HSE06 on r2SCAN geometries gives an O atom (neighbours Zn at 2.00 Å (which has 4 O), Zn at 2.06 Å (5 O), In at 2.13 Å (5 O), In at 2.19 Å (6 O); H at 2.25 Å; 2.24 Å from the defect) at interstitial H (charge 0; as H on metal; nearest metals Zn at 1.8 Å, Zn at 1.8 Å, Zn at 1.9 Å, Zn at 2.8 Å and In at 3.2 Å) in amorphous indium-zinc oxide (1:2 In:Zn) (remark: a learned potential made the glass; this form is never the stable one in HSE06) a l = 0 component of the spin population in the atom's PAW augmentation sphere of 0.005 electrons and a spin-up minus spin-down p occupancy of the atom's PAW sphere of 0.095 electrons.

LAK on r2SCAN geometries gives an O atom (neighbours Ga at 1.82 Å (which has 4 O), Ga at 1.89 Å (4 O), In at 2.31 Å (4 O); 2.71 Å from the defect) at an O vacancy (charge +1; the missing O was bonded to 1 In and 2 Ga; nearest metals In at 1.2 Å, Ga at 2.6 Å, Ga at 3.1 Å, Ga at 3.3 Å and Zn at 3.4 Å) in a-InGaZnO (In:Ga:Zn = 1:4:1) (remark: a learned potential made the glass; this form is never the stable one in HSE06) a l = 0 component of the spin population in the atom's PAW augmentation sphere of 0.011 electrons and a spin-up minus spin-down p occupancy of the atom's PAW sphere of 0.061 electrons.

r²SCAN predicts that an O atom (neighbours Ga at 1.80 Å (which has 3 O), Ga at 2.01 Å (5 O), In at 2.11 Å (6 O); 2.75 Å from the defect) at an O vacancy (charge +1; the missing O was bonded to 2 In and 1 Ga; nearest metals Ga at 1.8 Å, In at 2.1 Å, In at 2.4 Å, In at 2.8 Å and Ga at 3.4 Å) in a-InGaZnO (In:Ga:Zn = 2:1:1) (remark: a learned potential made the glass; this form is never the stable one in HSE06) has a l = 0 component of the spin population in the atom's PAW augmentation sphere of 0.003 electrons and a spin-up minus spin-down p occupancy of the atom's PAW sphere of 0.066 electrons.

LAK on r2SCAN geometries predicts that an O atom (neighbours Ga at 1.82 Å (which has 3 O), Ga at 1.90 Å (6 O), In at 2.16 Å (6 O); 3.12 Å from the defect) at an O vacancy (charge +1; the missing O was bonded to 2 In and 2 Ga; nearest metals Ga at 1.7 Å, In at 2.0 Å, In at 2.4 Å, Ga at 2.5 Å and Ga at 3.4 Å) in amorphous indium-gallium oxide (1:2 In:Ga) (remark: a learned potential made the glass; this form is never the stable one in HSE06) has a l = 0 component of the spin population in the atom's PAW augmentation sphere of 0.003 electrons and a spin-up minus spin-down p occupancy of the atom's PAW sphere of 0.047 electrons.

LAK on r2SCAN geometries gives an O atom (neighbours Ga at 1.85 Å (which has 3 O), Zn at 2.02 Å (4 O), In at 2.14 Å (5 O); 2.65 Å from the defect) at an O vacancy (charge +1; the missing O was bonded to 2 Ga and 1 Zn; nearest metals Ga at 1.7 Å, Ga at 2.2 Å, Ga at 3.1 Å, Zn at 3.3 Å and Zn at 3.4 Å) in a-InGaZnO (In:Ga:Zn = 1:1:2) (remark: a learned potential made the glass; this form is never the stable one in HSE06) a l = 0 component of the spin population in the atom's PAW augmentation sphere of 0.005 electrons and a spin-up minus spin-down p occupancy of the atom's PAW sphere of 0.038 electrons.

LAK on r2SCAN geometries predicts that a Ga atom (neighbours O at 1.82, 1.92, 1.94 and 1.95 Å; H at 1.77 Å; nearest metal Ga at 3.10 Å; 1.77 Å from the defect) at interstitial H (charge 0; as H on metal; nearest metals Ga at 1.8 Å, Ga at 2.3 Å, Ga at 2.7 Å, Ga at 3.0 Å and Ga at 3.0 Å) in amorphous Ga2O3 (a-Ga2O3) (remark: a learned potential made the glass; this form is never the stable one in HSE06) has a l = 0 component of the spin population in the atom's PAW augmentation sphere of -0.006 electrons, a spin-up minus spin-down p occupancy of the atom's PAW sphere of 0.001 electrons and a l = 2 spin population in the atom's PAW augmentation sphere of 0.019 electrons.

LAK on r2SCAN geometries gives an H atom (neighbours Zn at 1.68 Å (which has 3 O), Zn at 1.78 Å (3 O); nearest O at 2.66 and 2.71 Å; H at 1.98 Å) with the most spin in its sphere at an O vacancy holding two H (charge +1; as two H on metals; the missing O was bonded to 1 In and 3 Zn; nearest metals Zn at 1.9 Å, Zn at 2.1 Å, Zn at 2.2 Å, In at 2.4 Å and Zn at 3.0 Å) in amorphous indium-zinc oxide (1:3 In:Zn) (remark: a learned potential made the glass; the structure isn't a minimum in HSE06; this form is never the stable one in HSE06) a l = 0 component of the spin population in the atom's PAW augmentation sphere of 0.116 electrons.

HSE06 on r2SCAN geometries predicts that a Zn atom (neighbours O at 1.87, 1.93 and 2.01 Å; nearest metal Zn at 3.00 Å; 2.25 Å from the defect) at an O vacancy (charge +1; the missing O was bonded to 1 In, 1 Ga and 2 Zn; nearest metals Ga at 2.0 Å, Zn at 2.1 Å, Zn at 2.3 Å, In at 2.6 Å and Ga at 3.3 Å) in a-InGaZnO (In:Ga:Zn = 3:1:2) (remark: a learned potential made the glass; this form is never the stable one in HSE06) has a l = 0 component of the spin population in the atom's PAW augmentation sphere of 0.008 electrons, a spin-up minus spin-down p occupancy of the atom's PAW sphere of 0.018 electrons and a l = 2 spin population in the atom's PAW augmentation sphere of 0.010 electrons.

HSE06 on r2SCAN geometries gives a Ga atom (neighbours O at 1.84, 1.84, 1.86 and 1.92 Å; nearest metal Ga at 3.03 Å; 3.19 Å from the defect) at an O vacancy (charge +1; the missing O was bonded to 2 Ga and 1 Zn; nearest metals Ga at 1.8 Å, Ga at 2.1 Å, Zn at 2.4 Å, Ga at 2.8 Å and Ga at 3.2 Å) in amorphous gallium-zinc oxide (5:1 Ga:Zn) (remark: a learned potential made the glass; this form is never the stable one in HSE06) a l = 0 component of the spin population in the atom's PAW augmentation sphere of 0.004 electrons, a spin-up minus spin-down p occupancy of the atom's PAW sphere of -0.001 electrons and a l = 2 spin population in the atom's PAW augmentation sphere of 0.000 electrons.

r²SCAN gives a Zn atom (neighbours O at 1.88, 1.91 and 1.92 Å; nearest metal Zn at 2.79 Å; 2.1 Å from the defect) at an O vacancy (charge +1; the missing O was bonded to 1 Ga and 3 Zn; nearest metals Zn at 2.0 Å, Zn at 2.1 Å, Zn at 2.3 Å, Zn at 3.0 Å and Ga at 3.0 Å) in amorphous gallium-zinc oxide (1:2 Ga:Zn) (remark: a learned potential made the glass; this form is never the stable one in HSE06) a l = 0 component of the spin population in the atom's PAW augmentation sphere of 0.011 electrons, a spin-up minus spin-down p occupancy of the atom's PAW sphere of 0.027 electrons and a l = 2 spin population in the atom's PAW augmentation sphere of 0.024 electrons.

LAK on r2SCAN geometries predicts that an O atom (neighbours Ga at 1.94 Å (which has 5 O), In at 2.16 Å (6 O), In at 2.20 Å (4 O), In at 2.21 Å (5 O); 3.19 Å from the defect) at an O vacancy holding one H (charge 0; as H on metal; the missing O was bonded to 1 In, 1 Ga and 1 Zn; nearest metals Ga at 1.9 Å, Zn at 2.3 Å, In at 2.3 Å, Zn at 2.7 Å and In at 3.2 Å) in low-density a-InGaZnO4 model with ρ = 5.24 g·cm⁻³ (remark: a learned potential made the glass; it may ionize in a larger cell; this form is never the stable one in HSE06) has a l = 0 component of the spin population in the atom's PAW augmentation sphere of 0.009 electrons and a spin-up minus spin-down p occupancy of the atom's PAW sphere of 0.050 electrons.

LAK on r2SCAN geometries predicts that an H atom (neighbours Zn at 1.67 Å (which has 4 O), Zn at 1.74 Å (3 O); nearest O at 2.39 and 2.40 Å) with the most spin in its sphere at interstitial H (charge 0; as H on metal; nearest metals Zn at 1.7 Å, Zn at 1.7 Å, Zn at 2.4 Å, Zn at 2.5 Å and Zn at 2.9 Å) in amorphous indium-zinc oxide (1:5 In:Zn) (remark: a learned potential made the glass; the structure isn't a minimum in HSE06; this form is never the stable one in HSE06) has a l = 0 component of the spin population in the atom's PAW augmentation sphere of 0.159 electrons.

LAK on r2SCAN geometries predicts that an In atom (neighbours O at 2.04, 2.11, 2.15, 2.15 and 2.17 Å; nearest metal Zn at 3.12 Å; 2.61 Å from the defect) at an O vacancy (charge +1; the missing O was bonded to 3 In and 1 Ga; nearest metals In at 2.4 Å, In at 2.4 Å, In at 2.6 Å, Ga at 2.9 Å and Zn at 3.1 Å) in a-InGaZnO (In:Ga:Zn = 1:2:1) (remark: a learned potential made the glass; it may ionize in a larger cell; this form is never the stable one in HSE06) has a l = 0 component of the spin population in the atom's PAW augmentation sphere of 0.003 electrons, a spin-up minus spin-down p occupancy of the atom's PAW sphere of -0.002 electrons and a l = 2 spin population in the atom's PAW augmentation sphere of 0.000 electrons.

HSE06 on r2SCAN geometries gives a Ga atom (neighbours O at 1.81, 1.84, 1.85 and 1.89 Å; nearest metal Ga at 3.08 Å; 4.64 Å from the defect) at an O vacancy (charge +1; the missing O was bonded to 3 Ga; nearest metals Ga at 2.0 Å, Ga at 2.0 Å, Ga at 2.4 Å, In at 3.4 Å and Ga at 3.7 Å) in amorphous In-Ga oxide (In:Ga = 1:1) (remark: a learned potential made the glass; it may ionize in a larger cell; this form is never the stable one in HSE06) a l = 0 component of the spin population in the atom's PAW augmentation sphere of 0.006 electrons, a spin-up minus spin-down p occupancy of the atom's PAW sphere of 0.005 electrons and a l = 2 spin population in the atom's PAW augmentation sphere of 0.001 electrons.

LAK on r2SCAN geometries gives an In atom (neighbours O at 2.11, 2.12, 2.12 and 2.18 Å; nearest metal In at 3.17 Å; 3.79 Å from the defect) at an O vacancy holding one H (charge 0; as H on metal; the missing O was bonded to 1 In, 1 Ga and 1 Zn; nearest metals Zn at 1.9 Å, Ga at 1.9 Å, In at 2.2 Å, Ga at 3.3 Å and Ga at 3.8 Å) in a-InGaZnO (In:Ga:Zn = 3:2:1) (remark: a learned potential made the glass; this form is never the stable one in HSE06) a l = 0 component of the spin population in the atom's PAW augmentation sphere of 0.062 electrons, a spin-up minus spin-down p occupancy of the atom's PAW sphere of 0.044 electrons and a l = 2 spin population in the atom's PAW augmentation sphere of 0.008 electrons.

LAK on r2SCAN geometries gives a Ga atom (neighbours O at 1.81, 1.85 and 1.91 Å; nearest metal Zn at 2.76 Å; 1.59 Å from the defect) with the most spin in its sphere at an O vacancy (charge +1; the missing O was bonded to 2 Ga and 1 Zn; nearest metals Ga at 1.6 Å, Zn at 1.8 Å, Ga at 2.1 Å, Zn at 3.4 Å and Zn at 3.4 Å) in amorphous gallium-zinc oxide (1:5 Ga:Zn) (remark: a learned potential made the glass; this form is never the stable one in HSE06) a l = 0 component of the spin population in the atom's PAW augmentation sphere of 0.090 electrons, a spin-up minus spin-down p occupancy of the atom's PAW sphere of 0.109 electrons and a l = 2 spin population in the atom's PAW augmentation sphere of 0.006 electrons.

r²SCAN gives a Ga atom (neighbours O at 1.87, 1.88, 1.90 and 1.90 Å; nearest metal Zn at 2.89 Å; 4.84 Å from the defect) at an O vacancy holding one H (charge 0; as H on metal; the missing O was bonded to 3 Ga; nearest metals Ga at 1.9 Å, Ga at 1.9 Å, Ga at 2.0 Å, Ga at 3.3 Å and Ga at 3.3 Å) in amorphous In-Ga-Zn oxide (In:Ga:Zn = 1:3:2) (remark: a learned potential made the glass; it may ionize in a larger cell; this form is never the stable one in HSE06) a l = 0 component of the spin population in the atom's PAW augmentation sphere of 0.007 electrons, a spin-up minus spin-down p occupancy of the atom's PAW sphere of 0.005 electrons and a l = 2 spin population in the atom's PAW augmentation sphere of 0.002 electrons.

HSE06 on r2SCAN geometries gives an In atom (neighbours O at 2.09, 2.10, 2.13, 2.26 and 2.27 Å; nearest metal In at 3.23 Å; 2.27 Å from the defect) at an O vacancy (charge +1; the missing O was bonded to 3 In; nearest metals In at 2.0 Å, In at 2.2 Å, In at 2.3 Å, In at 3.1 Å and In at 3.6 Å) in amorphous In-Ga-Zn oxide (In:Ga:Zn = 10:1:1) (remark: a learned potential made the glass; it may ionize in a larger cell; this form is never the stable one in HSE06) a l = 0 component of the spin population in the atom's PAW augmentation sphere of 0.012 electrons, a spin-up minus spin-down p occupancy of the atom's PAW sphere of 0.010 electrons and a l = 2 spin population in the atom's PAW augmentation sphere of 0.004 electrons.

HSE06 on r2SCAN geometries gives an In atom (neighbours O at 2.08, 2.14, 2.16, 2.18 and 2.19 Å; nearest metal Zn at 2.93 Å; 3.89 Å from the defect) at an O vacancy holding one H (charge 0; as H on metal; the missing O was bonded to 1 In and 2 Zn; nearest metals Zn at 1.8 Å, In at 2.2 Å, Zn at 2.5 Å, Zn at 2.8 Å and Zn at 3.0 Å) in a-InGaZnO (In:Ga:Zn = 1:3:6) (remark: a learned potential made the glass; it may ionize in a larger cell; this form is never the stable one in HSE06) a l = 0 component of the spin population in the atom's PAW augmentation sphere of 0.006 electrons, a spin-up minus spin-down p occupancy of the atom's PAW sphere of 0.003 electrons and a l = 2 spin population in the atom's PAW augmentation sphere of 0.003 electrons.

LAK on r2SCAN geometries predicts that an In atom (neighbours O at 2.13, 2.14, 2.17, 2.22, 2.26 and 2.27 Å; nearest metal In at 3.14 Å; 3.04 Å from the defect) at interstitial H (charge 0; as H on metal; nearest metals Zn at 1.9 Å, Zn at 2.8 Å, Zn at 3.0 Å, In at 3.0 Å and In at 3.1 Å) in amorphous In-Zn oxide (In:Zn = 5:1) (remark: a learned potential made the glass; this form is never the stable one in HSE06) has a l = 0 component of the spin population in the atom's PAW augmentation sphere of -0.002 electrons, a spin-up minus spin-down p occupancy of the atom's PAW sphere of -0.002 electrons and a l = 2 spin population in the atom's PAW augmentation sphere of 0.000 electrons.

LAK on r2SCAN geometries predicts that an In atom (neighbours O at 2.05, 2.06 and 2.11 Å; nearest metal In at 3.09 Å; 2.18 Å from the defect) at an O vacancy (charge +1; the missing O was bonded to 4 In; nearest metals In at 2.1 Å, In at 2.2 Å, In at 2.3 Å, In at 2.7 Å and Ga at 3.6 Å) in amorphous In-Ga oxide (In:Ga = 2:1) (remark: a learned potential made the glass; this form is never the stable one in HSE06) has a l = 0 component of the spin population in the atom's PAW augmentation sphere of 0.036 electrons, a spin-up minus spin-down p occupancy of the atom's PAW sphere of 0.049 electrons and a l = 2 spin population in the atom's PAW augmentation sphere of 0.014 electrons.

HSE06 on r2SCAN geometries gives an In atom (neighbours O at 2.08, 2.12, 2.14 and 2.15 Å; H at 1.86 Å; nearest metal Zn at 3.13 Å; 1.86 Å from the defect) at an O vacancy holding two H (charge +1; as two H on metals; the missing O was bonded to 2 In and 2 Zn; nearest metals Zn at 2.1 Å, In at 2.3 Å, In at 2.5 Å, In at 3.0 Å and Zn at 3.3 Å) in amorphous indium-zinc oxide (2:1 In:Zn) (remark: a learned potential made the glass; the structure isn't a minimum in HSE06; this form is never the stable one in HSE06) a l = 0 component of the spin population in the atom's PAW augmentation sphere of -0.007 electrons, a spin-up minus spin-down p occupancy of the atom's PAW sphere of 0.000 electrons and a l = 2 spin population in the atom's PAW augmentation sphere of 0.013 electrons.

r²SCAN predicts that an O atom (neighbours Zn at 1.98 Å (which has 4 O), In at 2.12 Å (6 O), In at 2.14 Å (3 O); 3.44 Å from the defect) at an O vacancy holding one H (charge 0; as H on metal; the missing O was bonded to 2 In and 1 Ga; nearest metals Ga at 1.6 Å, In at 1.8 Å, In at 3.2 Å, Ga at 3.2 Å and Zn at 3.5 Å) in a-InGaZnO (In:Ga:Zn = 2:1:2) (remark: a learned potential made the glass; this form is never the stable one in HSE06) has a l = 0 component of the spin population in the atom's PAW augmentation sphere of 0.004 electrons and a spin-up minus spin-down p occupancy of the atom's PAW sphere of 0.075 electrons.

LAK on r2SCAN geometries predicts that a Ga atom (neighbours O at 1.88, 1.89, 1.89, 1.93 and 2.06 Å; nearest metal Ga at 2.97 Å; 4.84 Å from the defect) at an O vacancy (charge +1; the missing O was bonded to 3 Ga; nearest metals Ga at 1.8 Å, Ga at 2.2 Å, Ga at 2.4 Å, Ga at 3.4 Å and Ga at 3.5 Å) in amorphous indium-gallium oxide (1:5 In:Ga) (remark: a learned potential made the glass; this form is never the stable one in HSE06) has a l = 0 component of the spin population in the atom's PAW augmentation sphere of 0.001 electrons, a spin-up minus spin-down p occupancy of the atom's PAW sphere of 0.001 electrons and a l = 2 spin population in the atom's PAW augmentation sphere of 0.001 electrons.

r²SCAN gives an O atom (neighbours Zn at 1.91 Å (which has 4 O), In at 2.06 Å (3 O), In at 2.16 Å (6 O), Zn at 2.21 Å (5 O); 3.43 Å from the defect) at an O vacancy holding one H (charge 0; as H on metal; the missing O was bonded to 2 In, 1 Ga and 1 Zn; nearest metals Ga at 2.0 Å, In at 2.1 Å, In at 2.2 Å, Zn at 2.4 Å and In at 3.4 Å) in a-InGaZnO (In:Ga:Zn = 5:1:3) (remark: a learned potential made the glass; this form is never the stable one in HSE06) a l = 0 component of the spin population in the atom's PAW augmentation sphere of 0.003 electrons and a spin-up minus spin-down p occupancy of the atom's PAW sphere of 0.049 electrons.

HSE06 on r2SCAN geometries gives a Ga atom (neighbours O at 1.81, 1.81, 1.84 and 1.92 Å; nearest metal Zn at 2.90 Å; 3.27 Å from the defect) at an O vacancy (charge +1; the missing O was bonded to 1 Ga and 2 Zn; nearest metals Ga at 1.6 Å, Zn at 1.6 Å, Zn at 2.5 Å, Ga at 3.3 Å and Ga at 3.3 Å) in amorphous gallium-zinc oxide (1:1 Ga:Zn) (remark: a learned potential made the glass; this form is never the stable one in HSE06) a l = 0 component of the spin population in the atom's PAW augmentation sphere of 0.002 electrons, a spin-up minus spin-down p occupancy of the atom's PAW sphere of 0.002 electrons and a l = 2 spin population in the atom's PAW augmentation sphere of 0.002 electrons.